Simulation summary

compound  symmetry  system  theory  lowest optical phonon at the zone centre (negative if imaginary) [cm⁻¹]
tetragonal In<sub>2</sub>Al<sub>2</sub>PAs<sub>3</sub>  P-4m2, #115  biaxially strained by -1% in the (110) plane  PBEsol+D4  52.69